{"compound": "SBr3Cl", "space_group": "Pmn21", "method": "r2SCAN+rVV10", "absolute value of the nuclear quadrupole coupling constant of chlorine [MHz]": 78.2, "highest-frequency Cl NQR line [MHz]": 39.1}
{"compound": "C16H16N2O2", "space_group": "P-1", "method": "r2SCAN+rVV10", "absolute value of the nuclear quadrupole coupling constant of nitrogen [MHz]": 3.08, "highest-frequency N NQR line [MHz]": 2.61}
{"compound": "Tc2LaBa3O9", "space_group": "P63/mmc", "method": "r2SCAN", "absolute value of the nuclear quadrupole coupling constant of technetium [MHz]": 7.53, "highest-frequency Tc NQR line [MHz]": 1.25}
{"compound": "AlYbLiCl6", "space_group": "P-31c", "method": "r2SCAN", "absolute value of the nuclear quadrupole coupling constant of chlorine [MHz]": 21.7, "highest-frequency Cl NQR line [MHz]": 11.4}
{"compound": "AlZn4Mg", "space_group": "Immm", "method": "r2SCAN", "absolute value of the nuclear quadrupole coupling constant of zinc [MHz]": 14.0, "highest-frequency Zn NQR line [MHz]": 4.19, "zz component of the Al electric-field-gradient tensor in its principal axis system [×10²¹ V/m²]": -1.09, "EFG asymmetry parameter η at the Al site": 0.80, "absolute value of the nuclear quadrupole coupling constant of aluminum [MHz]": 3.88, "highest-frequency Al NQR line [MHz]": 1.06}
{"compound": "InTaTi4", "space_group": "C2/m", "method": "r2SCAN", "absolute value of the nuclear quadrupole coupling constant of indium [MHz]": 89.5, "highest-frequency In NQR line [MHz]": 14.2}
{"compound": "NiZrHfP", "space_group": "P21/m", "method": "r2SCAN", "absolute value of the nuclear quadrupole coupling constant of zirconium [MHz]": 11.3, "highest-frequency Zr NQR line [MHz]": 3.33, "zz component of the Ni electric-field-gradient tensor in its principal axis system [×10²¹ V/m²]": -3.06, "EFG asymmetry parameter η at the Ni site": 0.28, "absolute value of the nuclear quadrupole coupling constant of nickel [MHz]": 12.0, "highest-frequency Ni NQR line [MHz]": 6.08}
{"compound": "Ga2In6Mg", "space_group": "Immm", "method": "r2SCAN", "absolute value of the nuclear quadrupole coupling constant of gallium [MHz]": 12.4, "highest-frequency Ga NQR line [MHz]": 6.30}
{"compound": "C21H16ClNO", "space_group": "P-1", "method": "r2SCAN+rVV10", "absolute value of the nuclear quadrupole coupling constant of nitrogen [MHz]": 3.31, "highest-frequency N NQR line [MHz]": 2.95, "zz component of the Cl electric-field-gradient tensor in its principal axis system [×10²¹ V/m²]": 35.3, "EFG asymmetry parameter η at the Cl site": 0.13, "absolute value of the nuclear quadrupole coupling constant of chlorine [MHz]": 69.7, "highest-frequency Cl NQR line [MHz]": 35.0}
{"compound": "C14H14Cl2N2O4Pt", "space_group": "C2/c", "method": "r2SCAN+rVV10", "absolute value of the nuclear quadrupole coupling constant of chlorine [MHz]": 39.5, "highest-frequency Cl NQR line [MHz]": 19.8}
{"compound": "Y3Sb2As", "space_group": "I4/mmm", "method": "r2SCAN+rVV10", "absolute value of the nuclear quadrupole coupling constant of arsenic [MHz]": 24.9, "highest-frequency As NQR line [MHz]": 12.4}
{"compound": "InMgCa", "space_group": "P-62m", "method": "r2SCAN", "absolute value of the nuclear quadrupole coupling constant of magnesium [MHz]": 3.78, "highest-frequency Mg NQR line [MHz]": 1.12}
{"compound": "CaGeN2", "space_group": "Pna21", "method": "r2SCAN", "absolute value of the nuclear quadrupole coupling constant of germanium [MHz]": 13.4, "highest-frequency Ge NQR line [MHz]": 2.12}
{"compound": "AlNiV3", "space_group": "P21/m", "method": "r2SCAN", "absolute value of the nuclear quadrupole coupling constant of aluminum [MHz]": 0.597, "highest-frequency Al NQR line [MHz]": 0.159}
{"compound": "KCrV2O7", "space_group": "P2/c", "method": "r2SCAN+U", "absolute value of the nuclear quadrupole coupling constant of chromium [MHz]": 9.21, "highest-frequency Cr NQR line [MHz]": 5.20, "zz component of the V electric-field-gradient tensor in its principal axis system [×10²¹ V/m²]": -4.26, "EFG asymmetry parameter η at the V site": 0.29, "absolute value of the nuclear quadrupole coupling constant of vanadium [MHz]": 5.35, "highest-frequency V NQR line [MHz]": 1.14}
{"compound": "PaCu2K2Te4", "space_group": "C2/m", "method": "r2SCAN+rVV10", "absolute value of the nuclear quadrupole coupling constant of copper [MHz]": 8.02, "highest-frequency Cu NQR line [MHz]": 4.21}